Simulation summary

LAK on r2SCAN geometries run on InAlP2 (P-4m2) with Si on 1.56% of the P sites (3.4×10²⁰ cm⁻³), ordered alloy, periodic array of neutral dopants, at the undoped r2SCAN lattice, no spin-orbit coupling (remark: not checked against measurements) finished: calculated average energy above Ev of the dopant-induced gap band in the minority-spin channel = 0.46 eV, calculated lower edge of the minority-spin impurity band in the gap relative to the VBM = 0.36 eV, calculated upper limit of the minority-spin band of impurity gap states above the valence-band maximum (VBM) = 0.60 eV, minority-spin in-gap impurity band filling = 0.0 %, projection of the spin-down (minority) in-gap impurity band onto the Si atom = 21 %, projection of the spin-down (minority) in-gap impurity band onto the atoms adjacent to Si = 29 %
rev-vdW-DF2//r2SCAN+rVV10 run on rebonded SB-stepped Si(001)-2×1 surface (otherwise bare), reaction Br* + H* → HBr(g) (recombinative desorption) at the two atoms of the upper terrace's last dimer (Si-Br and Si-H), in-plane supercell area 4.73 nm² (remark: not checked against measurements; other bonds change too; the steps were kept buckled, though a level form with spins is lower in some methods) finished: energy of reaction to the separated products = 2.62 eV
r2SCAN on HSE06 geometries run on m-ZrO2, osmium atom occupying a zirconium lattice site, charge 0, spin 1, about C1 symmetry, nucleus: Zr with 7 O at 2.05 to 2.26 Å, 3.19 Å from the atom with the most spin (remark: hardly checked against measurements for such a metal; the isotropic part is numerically unsure by about 3 MHz; the isotropic part lacks core polarization; in a test radical the isotropic part was over 25% off the all-electron value) finished: ⁹¹Zr isotropic hyperfine coupling constant = -9.60 MHz
HISS run on near-interface Ga vacancy in a pseudomorphic Al0.5Ga0.5N/GaN(0001) heterostructure, 6.2 Å deep in GaN from interface 1, the Ga-polar (0001) face of GaN in contact with Al0.5Ga0.5N, 4-fold N coordinated (remark: one site in one model; the defect moves or rebonds away from this site; the same calculation in HSE06 missed its lab check) finished: (+4/+3) charge transition level above the VBM of GaN = 0.55 eV, (+3/0) charge transition level above the VBM of GaN = 0.99 eV